Relaxed structures from a DFT study of these cases:
- the B-H pair (interstitial B and interstitial H) in Mo (Im-3m); 108-site supercell
- interstitial B in Mo (Im-3m); 108-site supercell
- interstitial H in Mo (Im-3m); 108-site supercell

They can include metastable forms, forms that only their symmetry keeps from distorting, and reference structures, such as a clean host or a free molecule. Many lattices were held, and may come from another functional. Learned potentials proposed many of the starting structures, and made any amorphous part.

A supercell with interstitial B and interstitial H (1 B, 1 H and 108 Mo atoms), relaxed in r2SCAN:
110
Lattice="0 -9.4647 -9.4647 9.4647 -9.4647 0 -9.4647 -9.4647 0" pbc="T T T"
Mo -3.156 -22.08 -9.459
Mo 0.003 -22.08 -9.462
Mo -6.302 -18.932 -9.461
Mo -6.302 -15.772 -9.461
Mo -3.156 -12.623 -9.459
Mo 0.003 -12.624 -9.462
Mo -3.159 -18.933 -9.436
Mo -0.001 -18.934 -9.44
Mo -3.159 -15.771 -9.436
Mo -0.001 -15.77 -9.44
Mo 7.941 -17.352 -8.313
Mo -1.573 -23.665 -7.91
Mo 1.584 -23.657 -7.892
Mo -4.735 -20.511 -7.88
Mo -1.579 -20.516 -7.876
Mo 1.578 -20.511 -7.882
Mo 4.726 -20.508 -7.893
Mo -7.882 -17.352 -7.914
Mo -4.741 -17.352 -7.877
Mo -1.582 -17.352 -7.859
Mo 1.566 -17.352 -7.88
Mo 4.643 -17.352 -7.944
Mo -4.735 -14.192 -7.88
Mo -1.579 -14.188 -7.876
Mo 1.578 -14.193 -7.882
Mo 4.726 -14.196 -7.893
Mo -1.573 -11.039 -7.91
Mo 1.584 -11.047 -7.892
H 6.338 -17.352 -7.332
Mo -0.002 -22.098 -6.31
Mo -3.161 -18.936 -6.309
Mo 0.005 -18.936 -6.31
Mo 3.167 -18.93 -6.309
Mo -6.323 -15.777 -6.311
Mo -3.161 -15.768 -6.309
Mo 0.005 -15.768 -6.31
Mo 3.167 -15.774 -6.309
Mo 6.34 -15.772 -6.274
Mo -6.307 -12.619 -6.31
Mo -3.15 -12.602 -6.308
Mo -0.002 -12.606 -6.31
Mo 3.157 -12.62 -6.31
Mo 6.315 -12.637 -6.308
Mo -3.125 -9.467 -6.274
Mo -0.005 -9.456 -6.306
Mo 3.142 -9.462 -6.311
B -1.522 -7.887 -6.303
Mo -0.005 -6.319 -6.306
Mo -1.579 -17.352 -4.762
Mo -1.577 -20.515 -4.741
Mo 1.581 -20.511 -4.739
Mo -4.742 -17.352 -4.745
Mo 1.581 -17.352 -4.745
Mo 4.724 -17.352 -4.698
Mo -7.881 -14.191 -4.729
Mo -4.735 -14.193 -4.739
Mo -1.577 -14.189 -4.741
Mo 1.581 -14.193 -4.739
Mo 4.731 -14.193 -4.729
Mo 7.893 -14.194 -4.702
Mo -4.733 -11.046 -4.729
Mo -1.571 -11.045 -4.702
Mo 1.583 -11.048 -4.729
Mo 4.73 -11.046 -4.739
Mo 1.575 -7.887 -4.709
Mo -1.581 -7.887 -4.317
Mo 0.005 -22.078 -3.156
Mo -3.159 -18.932 -3.181
Mo 0.003 -18.933 -3.182
Mo -6.306 -15.772 -3.161
Mo -3.159 -15.772 -3.181
Mo 0.003 -15.771 -3.182
Mo 3.152 -15.771 -3.156
Mo -6.309 -12.619 -3.156
Mo -3.156 -12.625 -3.156
Mo 0.005 -12.626 -3.156
Mo 3.156 -12.62 -3.156
Mo 6.309 -12.614 -3.156
Mo -6.313 -9.469 -3.156
Mo 3.158 -9.467 -3.161
Mo 6.275 -15.738 -3.088
Mo -3.19 -9.501 -3.088
Mo 0.034 -9.501 -3.094
Mo 0.034 -6.273 -3.094
Mo -1.579 -17.352 -1.692
Mo 1.587 -17.352 -1.605
Mo -4.741 -14.191 -1.59
Mo -1.578 -14.191 -1.6
Mo 1.587 -14.187 -1.592
Mo 4.725 -14.187 -1.565
Mo -7.877 -11.052 -1.592
Mo -4.74 -11.052 -1.565
Mo -1.578 -11.052 -1.551
Mo 1.584 -11.053 -1.57
Mo 4.724 -11.049 -1.59
Mo 7.886 -11.048 -1.6
Mo -4.739 -7.887 -1.553
Mo 1.579 -7.887 -1.556
Mo 4.721 -7.887 -1.607
Mo -1.578 -4.723 -1.551
Mo 1.584 -4.722 -1.57
Mo -1.58 -7.887 -1.464
Mo -3.188 -15.732 -0.069
Mo 0.047 -15.733 -0.067
Mo -9.418 -9.506 -0.067
Mo 6.276 -9.507 -0.069
Mo 3.156 -12.621 0
Mo 3.136 -9.474 -0.009
Mo 3.136 -6.3 -0.009
Mo 3.156 -3.154 0

A supercell with interstitial B and interstitial H (1 B, 1 H and 108 Mo atoms), relaxed in r2SCAN:
110
Lattice="0 -9.4647 -9.4647 9.4647 -9.4647 0 -9.4647 -9.4647 0" pbc="T T T"
Mo -3.157 -22.076 -9.463
Mo 0.002 -22.081 -9.462
Mo 3.155 -22.086 -9.463
Mo -6.304 -18.933 -9.461
Mo -6.304 -15.773 -9.461
Mo -3.157 -12.624 -9.46
Mo 0.003 -12.625 -9.461
Mo -3.159 -18.932 -9.437
Mo 0.001 -18.935 -9.438
Mo -3.158 -15.771 -9.435
Mo 0.003 -15.772 -9.438
Mo 7.937 -17.377 -8.301
Mo -1.565 -23.652 -7.909
Mo 1.585 -23.661 -7.891
Mo -4.735 -20.511 -7.881
Mo -1.579 -20.515 -7.877
Mo 1.578 -20.513 -7.881
Mo 4.728 -20.515 -7.891
Mo -7.888 -17.354 -7.911
Mo -4.741 -17.352 -7.876
Mo -1.58 -17.352 -7.858
Mo 1.577 -17.355 -7.877
Mo 4.677 -17.385 -7.911
H 6.309 -16.515 -7.922
Mo -4.735 -14.195 -7.881
Mo -1.578 -14.189 -7.877
Mo 1.578 -14.196 -7.882
Mo 4.721 -14.184 -7.895
Mo -1.577 -11.041 -7.91
Mo 1.582 -11.047 -7.891
Mo -0.002 -22.099 -6.309
Mo -3.163 -18.935 -6.31
Mo 0.004 -18.937 -6.31
Mo 3.162 -18.935 -6.306
Mo -6.327 -15.778 -6.31
Mo -3.162 -15.767 -6.312
Mo 0.005 -15.768 -6.311
Mo 3.167 -15.776 -6.306
Mo -6.31 -12.621 -6.31
Mo -3.152 -12.601 -6.312
Mo -0.002 -12.604 -6.311
Mo 3.155 -12.62 -6.309
Mo 6.312 -12.632 -6.309
Mo -3.139 -9.452 -6.295
Mo -0.015 -9.45 -6.308
Mo 3.138 -9.462 -6.31
B -1.572 -7.889 -6.309
Mo -0.018 -6.324 -6.305
Mo 6.332 -15.775 -6.23
Mo -1.578 -17.35 -4.761
Mo -1.578 -20.514 -4.743
Mo 1.58 -20.512 -4.738
Mo -4.742 -17.351 -4.744
Mo 1.585 -17.352 -4.743
Mo 4.731 -17.354 -4.703
Mo -7.884 -14.193 -4.73
Mo -4.735 -14.193 -4.742
Mo -1.576 -14.187 -4.745
Mo 1.581 -14.193 -4.739
Mo 4.729 -14.19 -4.725
Mo 7.893 -14.193 -4.698
Mo -4.736 -11.045 -4.73
Mo -1.575 -11.036 -4.71
Mo 1.581 -11.046 -4.73
Mo 4.729 -11.044 -4.739
Mo 1.573 -7.887 -4.71
Mo -1.575 -7.888 -4.32
Mo 0.004 -22.079 -3.157
Mo -3.159 -18.931 -3.184
Mo 0.003 -18.933 -3.182
Mo 3.15 -18.933 -3.157
Mo -6.307 -15.772 -3.161
Mo -3.158 -15.768 -3.191
Mo 0.004 -15.769 -3.184
Mo 3.152 -15.772 -3.155
Mo -6.311 -12.617 -3.157
Mo -3.157 -12.62 -3.162
Mo 0.005 -12.62 -3.159
Mo 3.154 -12.618 -3.155
Mo 6.307 -12.614 -3.155
Mo 3.157 -9.467 -3.16
Mo -3.19 -9.497 -3.09
Mo 0.036 -9.5 -3.093
Mo -3.19 -6.272 -3.083
Mo 0.035 -6.275 -3.092
Mo -1.576 -17.351 -1.69
Mo 1.587 -17.351 -1.603
Mo -4.744 -14.182 -1.601
Mo -1.573 -14.182 -1.61
Mo 1.587 -14.188 -1.59
Mo 4.724 -14.188 -1.564
Mo -7.876 -11.053 -1.594
Mo 1.585 -11.052 -1.569
Mo 4.723 -11.05 -1.59
Mo 7.887 -11.05 -1.603
Mo -4.739 -11.049 -1.566
Mo -1.577 -11.048 -1.553
Mo -4.739 -7.887 -1.552
Mo 1.582 -7.888 -1.553
Mo 4.721 -7.889 -1.604
Mo -1.577 -4.724 -1.551
Mo 1.585 -4.725 -1.567
Mo -1.579 -7.886 -1.464
Mo -3.183 -15.713 -0.116
Mo 0.042 -15.737 -0.065
Mo -9.417 -9.511 -0.068
Mo 6.277 -9.513 -0.069
Mo 3.142 -9.476 -0.002
Mo 3.15 -6.307 -0.002
Mo 3.155 -3.154 0

A supercell with interstitial B and interstitial H (1 B, 1 H and 108 Mo atoms), relaxed in r2SCAN:
110
Lattice="0 -9.4647 -9.4647 9.4647 -9.4647 0 -9.4647 -9.4647 0" pbc="T T T"
Mo -3.164 -22.079 -9.462
Mo 0.009 -22.079 -9.462
Mo 3.16 -22.084 -9.463
Mo -6.303 -18.933 -9.462
Mo 3.148 -18.933 -9.462
Mo -6.289 -15.773 -9.463
Mo 3.134 -15.773 -9.463
Mo -3.156 -12.627 -9.46
Mo 0.001 -12.627 -9.46
Mo 3.15 -12.619 -9.463
Mo -3.157 -18.933 -9.437
Mo 0.003 -18.933 -9.437
Mo -3.154 -15.772 -9.438
Mo -0.001 -15.772 -9.438
H -1.577 -25.115 -8.906
Mo 7.887 -17.399 -8.298
Mo 1.588 -23.655 -7.89
Mo -1.577 -23.597 -7.865
Mo -4.736 -20.508 -7.881
Mo -1.577 -20.504 -7.873
Mo 1.581 -20.508 -7.881
Mo 4.73 -20.512 -7.89
Mo -7.883 -17.359 -7.909
Mo -4.738 -17.351 -7.878
Mo 1.583 -17.351 -7.878
Mo 4.728 -17.359 -7.909
Mo -1.577 -17.349 -7.858
Mo -4.732 -14.193 -7.881
Mo -1.577 -14.188 -7.875
Mo 1.578 -14.193 -7.881
Mo 4.722 -14.19 -7.89
Mo -1.577 -11.04 -7.91
Mo 1.58 -11.047 -7.89
Mo 0.002 -22.089 -6.301
Mo -3.162 -18.933 -6.307
Mo 0.007 -18.933 -6.307
Mo 3.172 -18.927 -6.31
B 7.887 -17.344 -6.316
Mo -6.321 -15.777 -6.311
Mo -3.161 -15.767 -6.31
Mo 0.006 -15.767 -6.31
Mo 3.167 -15.777 -6.311
Mo 6.319 -15.79 -6.299
Mo -6.308 -12.619 -6.309
Mo -3.151 -12.603 -6.308
Mo -0.004 -12.603 -6.308
Mo 3.153 -12.619 -6.309
Mo 6.307 -12.624 -6.301
Mo 3.138 -9.462 -6.31
Mo -3.138 -9.447 -6.307
Mo -0.017 -9.447 -6.307
Mo -0.009 -6.325 -6.299
Mo -1.577 -17.349 -4.758
Mo -1.577 -20.512 -4.74
Mo 1.584 -20.509 -4.738
Mo -4.742 -17.351 -4.743
Mo 1.587 -17.351 -4.743
Mo 4.738 -17.353 -4.711
Mo -7.885 -14.193 -4.731
Mo -4.735 -14.193 -4.74
Mo -1.577 -14.188 -4.739
Mo 1.58 -14.193 -4.74
Mo 4.73 -14.193 -4.731
Mo 7.887 -14.199 -4.702
Mo -4.735 -11.045 -4.73
Mo -1.577 -11.038 -4.709
Mo 1.58 -11.045 -4.73
Mo 4.726 -11.044 -4.738
Mo 1.571 -7.888 -4.711
Mo -1.577 -7.889 -4.327
Mo 0.003 -22.081 -3.157
Mo -3.161 -18.934 -3.181
Mo 0.006 -18.934 -3.181
Mo -6.311 -15.773 -3.161
Mo -3.16 -15.771 -3.182
Mo 0.006 -15.771 -3.182
Mo 3.157 -15.773 -3.161
Mo -6.31 -12.619 -3.158
Mo -3.157 -12.624 -3.157
Mo 0.002 -12.624 -3.157
Mo 3.155 -12.619 -3.158
Mo 6.307 -12.616 -3.157
Mo -6.31 -9.47 -3.161
Mo 3.155 -9.47 -3.161
Mo 6.277 -15.74 -3.094
Mo -3.188 -9.502 -3.094
Mo 0.033 -9.502 -3.094
Mo 0.033 -6.275 -3.094
Mo -1.577 -17.362 -1.694
Mo 1.599 -17.358 -1.611
Mo -4.754 -14.184 -1.598
Mo -1.577 -14.179 -1.606
Mo 1.599 -14.184 -1.598
Mo 4.729 -14.19 -1.567
Mo -7.877 -11.053 -1.591
Mo -4.74 -11.05 -1.568
Mo 1.585 -11.05 -1.568
Mo 4.722 -11.053 -1.591
Mo 7.887 -11.054 -1.601
Mo -1.577 -11.046 -1.55
Mo -4.735 -7.888 -1.555
Mo 1.58 -7.888 -1.555
Mo 4.711 -7.893 -1.611
Mo -1.577 -4.726 -1.552
Mo 1.581 -4.725 -1.567
Mo -1.577 -7.887 -1.468
Mo 0.123 -15.753 -0.078
Mo -9.423 -9.511 -0.063
Mo 6.268 -9.511 -0.063
Mo 6.186 -6.288 -0.078

A supercell with interstitial B and interstitial H (1 B, 1 H and 108 Mo atoms), relaxed in r2SCAN:
110
Lattice="0 -9.4647 -9.4647 9.4647 -9.4647 0 -9.4647 -9.4647 0" pbc="T T T"
Mo -3.159 -22.079 -9.463
Mo 0.001 -22.08 -9.461
Mo 3.154 -22.084 -9.464
Mo 3.152 -18.932 -9.457
Mo 3.152 -15.771 -9.457
Mo -3.159 -12.625 -9.463
Mo 0.001 -12.624 -9.461
Mo 3.154 -12.62 -9.464
Mo -3.156 -18.933 -9.438
Mo 0.005 -18.933 -9.435
Mo -3.156 -15.771 -9.438
Mo 0.005 -15.77 -9.435
Mo 7.886 -17.352 -8.301
Mo -7.856 -17.352 -8.002
Mo -1.584 -23.66 -7.914
Mo 1.58 -23.659 -7.894
Mo -4.737 -20.509 -7.881
Mo -1.579 -20.515 -7.876
Mo 1.58 -20.511 -7.88
Mo 4.727 -20.512 -7.89
Mo -4.733 -17.352 -7.879
Mo -1.575 -17.352 -7.858
Mo 1.587 -17.352 -7.872
Mo 4.737 -17.352 -7.91
Mo -4.737 -14.195 -7.881
Mo -1.579 -14.189 -7.876
Mo 1.58 -14.193 -7.88
Mo 4.727 -14.192 -7.89
Mo -1.584 -11.044 -7.914
Mo 1.58 -11.045 -7.894
Mo -0.006 -22.1 -6.31
Mo 3.151 -22.083 -6.31
Mo -3.163 -18.935 -6.31
Mo 0.006 -18.936 -6.31
Mo 3.168 -18.927 -6.31
Mo 6.317 -18.917 -6.31
B 7.858 -17.352 -6.31
Mo -6.319 -15.768 -6.31
Mo -3.163 -15.769 -6.31
Mo 0.006 -15.768 -6.31
Mo 3.168 -15.777 -6.31
Mo 6.317 -15.787 -6.31
Mo 9.406 -15.756 -6.31
Mo -3.155 -12.607 -6.31
Mo -0.006 -12.604 -6.31
Mo 3.151 -12.621 -6.31
Mo 6.309 -12.632 -6.31
Mo -0.058 -9.483 -6.31
Mo 3.146 -9.471 -6.31
H 0.904 -7.887 -6.31
Mo -1.575 -17.352 -4.761
Mo -1.579 -20.515 -4.743
Mo 1.58 -20.511 -4.74
Mo -4.733 -17.352 -4.741
Mo 1.587 -17.352 -4.747
Mo 4.737 -17.352 -4.71
Mo -7.885 -14.194 -4.726
Mo -4.737 -14.195 -4.738
Mo -1.579 -14.189 -4.743
Mo 1.58 -14.193 -4.74
Mo 4.727 -14.192 -4.73
Mo 7.88 -14.196 -4.705
Mo -4.737 -11.047 -4.73
Mo -1.584 -11.044 -4.705
Mo 1.58 -11.045 -4.726
Mo 4.728 -11.044 -4.738
Mo 1.609 -7.887 -4.618
Mo -1.579 -7.887 -4.319
Mo 0.001 -22.08 -3.159
Mo -3.156 -18.933 -3.181
Mo 0.005 -18.933 -3.184
Mo 3.152 -18.932 -3.162
Mo -3.156 -15.771 -3.181
Mo 0.005 -15.77 -3.184
Mo 3.152 -15.771 -3.162
Mo -6.31 -12.62 -3.156
Mo -3.159 -12.625 -3.156
Mo 0.001 -12.624 -3.159
Mo 3.154 -12.62 -3.156
Mo 6.305 -12.614 -3.156
Mo -6.296 -15.767 -3.144
Mo 6.275 -15.738 -3.095
Mo -3.19 -9.501 -3.095
Mo 0.034 -9.503 -3.087
Mo 3.168 -9.472 -3.144
Mo 0.034 -6.271 -3.087
Mo -1.574 -17.352 -1.691
Mo 1.589 -17.352 -1.619
Mo -4.737 -14.187 -1.587
Mo -1.577 -14.189 -1.603
Mo 1.587 -14.188 -1.593
Mo 4.728 -14.187 -1.568
Mo -7.878 -11.051 -1.593
Mo -4.737 -11.052 -1.568
Mo -1.577 -11.05 -1.552
Mo 1.587 -11.051 -1.562
Mo 4.728 -11.052 -1.587
Mo 7.888 -11.05 -1.603
Mo -4.735 -7.887 -1.557
Mo 4.73 -7.887 -1.598
Mo -1.577 -4.724 -1.552
Mo 1.587 -4.724 -1.562
Mo -1.574 -7.887 -1.464
Mo 1.589 -7.887 -1.536
Mo -3.19 -15.738 -0.06
Mo 0.034 -15.736 -0.067
Mo -9.431 -9.503 -0.067
Mo 6.275 -9.501 -0.06
Mo 3.168 -15.767 -0.011
Mo -6.296 -9.472 -0.011

A supercell with interstitial B and interstitial H (1 B, 1 H and 108 Mo atoms), relaxed in r2SCAN:
110
Lattice="0 -9.4647 -9.4647 9.4647 -9.4647 0 -9.4647 -9.4647 0" pbc="T T T"
Mo -3.157 -22.081 -9.459
Mo 0 -22.082 -9.462
Mo -6.304 -18.932 -9.462
Mo -6.307 -15.773 -9.462
Mo 3.151 -15.772 -9.461
Mo 3.157 -12.62 -9.464
Mo -3.159 -18.934 -9.436
Mo 0.001 -18.933 -9.439
Mo -3.159 -15.774 -9.435
Mo 0.004 -15.771 -9.438
Mo 7.889 -17.355 -8.301
Mo -1.577 -23.667 -7.91
Mo 1.579 -23.659 -7.892
Mo -4.733 -20.51 -7.881
Mo -1.579 -20.517 -7.877
Mo 1.571 -20.511 -7.884
Mo 4.668 -20.509 -7.925
Mo -7.891 -17.351 -7.911
Mo -4.741 -17.353 -7.876
Mo -1.578 -17.353 -7.858
Mo 1.585 -17.352 -7.877
Mo 4.734 -17.349 -7.911
Mo -4.739 -14.196 -7.882
Mo -1.574 -14.192 -7.878
Mo 1.583 -14.193 -7.881
Mo 4.73 -14.193 -7.889
Mo -1.512 -11.038 -7.948
Mo 1.59 -11.044 -7.892
H -3.154 -11.002 -7.101
Mo -0.004 -22.1 -6.31
Mo -3.162 -18.938 -6.31
Mo 0.006 -18.936 -6.311
Mo 3.17 -18.922 -6.308
Mo 6.331 -18.843 -6.261
B 7.9 -17.333 -6.31
Mo -6.324 -15.779 -6.309
Mo -3.162 -15.777 -6.307
Mo 0.007 -15.769 -6.309
Mo 3.171 -15.775 -6.309
Mo 6.329 -15.784 -6.307
Mo -3.152 -12.661 -6.277
Mo -6.314 -12.624 -6.309
Mo 0.002 -12.606 -6.309
Mo 3.157 -12.619 -6.311
Mo 6.313 -12.635 -6.309
Mo 3.139 -9.462 -6.311
Mo -0.015 -9.442 -6.308
Mo -0.013 -6.321 -6.306
Mo -1.578 -17.354 -4.76
Mo -1.578 -20.516 -4.746
Mo 1.577 -20.51 -4.742
Mo -4.742 -17.354 -4.742
Mo 1.585 -17.351 -4.742
Mo 4.731 -17.343 -4.701
Mo -7.884 -14.194 -4.729
Mo -4.74 -14.202 -4.732
Mo -1.574 -14.197 -4.736
Mo 1.581 -14.193 -4.74
Mo 4.729 -14.192 -4.728
Mo 7.888 -14.2 -4.708
Mo -4.747 -11.047 -4.717
Mo -1.566 -11.039 -4.696
Mo 1.583 -11.044 -4.732
Mo 4.729 -11.045 -4.742
Mo 1.573 -7.886 -4.709
Mo -1.574 -7.881 -4.318
Mo 0.003 -22.081 -3.159
Mo -3.159 -18.934 -3.181
Mo 0.004 -18.934 -3.184
Mo 3.151 -18.931 -3.157
Mo -6.308 -15.773 -3.156
Mo -3.159 -15.773 -3.179
Mo 0.005 -15.772 -3.18
Mo 3.149 -15.77 -3.156
Mo -6.309 -12.621 -3.155
Mo 0.002 -12.624 -3.158
Mo 3.154 -12.619 -3.159
Mo 6.307 -12.615 -3.159
Mo 3.157 -9.467 -3.16
Mo 6.275 -15.737 -3.092
Mo -3.158 -12.624 -3.149
Mo -3.19 -9.499 -3.088
Mo 0.034 -9.498 -3.093
Mo 0.037 -6.273 -3.091
Mo -1.575 -17.352 -1.69
Mo 1.586 -17.35 -1.604
Mo -4.739 -14.19 -1.587
Mo -1.578 -14.191 -1.601
Mo 1.584 -14.191 -1.592
Mo 4.723 -14.189 -1.566
Mo -7.876 -11.05 -1.592
Mo -4.739 -11.05 -1.565
Mo 1.582 -11.051 -1.569
Mo 4.723 -11.051 -1.597
Mo -1.579 -11.05 -1.553
Mo 7.888 -11.05 -1.61
Mo -4.739 -7.886 -1.552
Mo 1.583 -7.885 -1.555
Mo 4.724 -7.888 -1.601
Mo -1.576 -4.725 -1.553
Mo 1.587 -4.726 -1.568
Mo -1.578 -7.887 -1.464
Mo -3.19 -15.738 -0.058
Mo 0.035 -15.74 -0.061
Mo -9.421 -9.496 -0.069
Mo 6.273 -9.49 -0.072
Mo 3.145 -12.625 -0.008
Mo 3.141 -9.464 -0.005
Mo -3.158 -3.17 -0.008
Mo 0.012 -3.163 -0.004

A supercell with interstitial B and interstitial H (1 B, 1 H and 108 Mo atoms), relaxed in r2SCAN:
110
Lattice="0 -9.4647 -9.4647 9.4647 -9.4647 0 -9.4647 -9.4647 0" pbc="T T T"
Mo 3.157 -22.084 -9.463
Mo -6.307 -18.93 -9.463
Mo 3.152 -18.93 -9.463
Mo -6.305 -15.773 -9.462
Mo 3.15 -15.773 -9.462
Mo -3.157 -12.624 -9.46
Mo 0.002 -12.624 -9.46
Mo 3.153 -12.619 -9.463
Mo -3.16 -18.933 -9.438
Mo 0.005 -18.933 -9.438
Mo -3.158 -15.772 -9.435
Mo 0.003 -15.772 -9.435
Mo 7.887 -17.357 -8.298
Mo -1.577 -23.702 -7.986
Mo 1.583 -23.66 -7.894
Mo -4.744 -20.504 -7.885
Mo -1.577 -20.506 -7.888
Mo 1.589 -20.504 -7.885
Mo 4.732 -20.508 -7.89
Mo -7.892 -17.352 -7.911
Mo -4.742 -17.35 -7.877
Mo -1.577 -17.351 -7.858
Mo 1.587 -17.35 -7.877
Mo 4.737 -17.352 -7.911
Mo -4.735 -14.192 -7.88
Mo -1.577 -14.187 -7.873
Mo 1.58 -14.192 -7.88
Mo 4.727 -14.196 -7.894
Mo -1.577 -11.038 -7.909
Mo 1.578 -11.043 -7.89
H -1.577 -22.938 -6.31
Mo 0.053 -22.069 -6.31
Mo -3.163 -18.929 -6.31
Mo 0.008 -18.929 -6.31
Mo 3.173 -18.924 -6.31
B 7.887 -17.348 -6.31
Mo -6.323 -15.775 -6.31
Mo -3.161 -15.765 -6.31
Mo 0.006 -15.765 -6.31
Mo 3.168 -15.775 -6.31
Mo 6.314 -15.805 -6.31
Mo -6.301 -12.617 -6.31
Mo -3.15 -12.602 -6.31
Mo -0.005 -12.602 -6.31
Mo 3.146 -12.617 -6.31
Mo 6.257 -12.604 -6.31
Mo 3.137 -9.459 -6.31
Mo -3.136 -9.445 -6.31
Mo -0.019 -9.445 -6.31
Mo -0.004 -6.34 -6.31
Mo -1.577 -17.351 -4.762
Mo -1.577 -20.506 -4.732
Mo 1.589 -20.504 -4.735
Mo -4.742 -17.35 -4.743
Mo 1.587 -17.35 -4.743
Mo 4.737 -17.352 -4.708
Mo -7.881 -14.196 -4.725
Mo -4.735 -14.192 -4.739
Mo -1.577 -14.187 -4.746
Mo 1.58 -14.192 -4.739
Mo 4.727 -14.196 -4.725
Mo -4.733 -11.043 -4.73
Mo -1.577 -11.038 -4.71
Mo 1.578 -11.043 -4.73
Mo 4.721 -11.039 -4.735
Mo 1.572 -7.887 -4.708
Mo 7.887 -14.237 -4.634
Mo -1.577 -7.893 -4.321
Mo -3.16 -18.933 -3.182
Mo 0.005 -18.933 -3.182
Mo 3.152 -18.93 -3.156
Mo -6.305 -15.773 -3.157
Mo -3.158 -15.772 -3.185
Mo 0.003 -15.772 -3.185
Mo 3.15 -15.773 -3.157
Mo -9.459 -12.616 -3.153
Mo -6.308 -12.619 -3.156
Mo -3.157 -12.624 -3.16
Mo 0.002 -12.624 -3.16
Mo 3.153 -12.619 -3.156
Mo 6.304 -12.616 -3.153
Mo 3.157 -9.465 -3.156
Mo -3.19 -9.501 -3.093
Mo 0.035 -9.501 -3.093
Mo -3.195 -6.283 -3.083
Mo 0.04 -6.283 -3.083
Mo -1.577 -17.354 -1.69
Mo 1.586 -17.354 -1.603
Mo -4.741 -14.189 -1.592
Mo -1.577 -14.193 -1.615
Mo 1.586 -14.189 -1.592
Mo 4.724 -14.189 -1.563
Mo -1.577 -11.052 -1.557
Mo 7.887 -11.052 -1.598
Mo -7.879 -11.05 -1.588
Mo -4.741 -11.05 -1.567
Mo 1.586 -11.05 -1.567
Mo 4.724 -11.05 -1.588
Mo -4.741 -7.889 -1.552
Mo 1.586 -7.889 -1.552
Mo 4.723 -7.889 -1.603
Mo 1.586 -4.724 -1.563
Mo -1.577 -7.89 -1.465
Mo -1.577 -4.728 -1.54
Mo -3.195 -15.748 -0.072
Mo 0.04 -15.748 -0.072
Mo -9.429 -9.501 -0.062
Mo 6.274 -9.501 -0.062
Mo -3.161 -12.616 -0.002
Mo 0.006 -12.616 -0.002
